Computed values

r²SCAN run on Al2PSb (R3m), +1.2% equibiaxial strain in (0001) finished: volume = 25.2 Å³/atom